DFT results

r2SCAN+rVV10 with HSE06 band edges predicts that F-43m BN(110) on P42/m PdS(101) has an Ev(BN) - Ev(PdS) of -1.34 eV and an Ec(BN) - Ec(PdS) of 3.57 eV. r2SCAN+rVV10 with HSE06 band edges gives a film of trigonal CaMg2As2(0001) on cubic CsH(100) an Ev(CaMg2As2) - Ev(CsH) of 1.91 eV and an Ec(CaMg2As2) - Ec(CsH) of 0.53 eV.